Compound  Space group  Method  Remark  DOS within ~0.2 eV of E$_{F}$ [states/eV per atom]  Spin polarization around the Fermi energy [%]  Maximum spin magnetic moment on a single atom [Bohr magnetons]
NiCu  P-6m2  r2SCAN meta-GGA  doubtful  0.737  -41.04  0.274